{"formula": "the reaction CpH* → (Cp)* + H* on Co/Si-terminated CoSi(100)", "xc": "optB88-vdW//rev-vdW-DF2", "remark": "the same calculation in rev-vdW-DF2 missed its lab check", "reaction barrier measured from the adsorbed reactant [eV]": 0.68, "E_TS − E(gas-phase reactant) [eV]": -0.81}
{"formula": "gaseous AlMe2Cl", "case": "name: chlorodimethylaluminium (DMAC)", "xc": "ωB97X-D3(BJ)", "Hirshfeld charge q(Al) [e]": 0.58, "charge per CH3 ligand (Hirshfeld) [e]": -0.17, "Hirshfeld charge q(Cl) [e]": -0.24}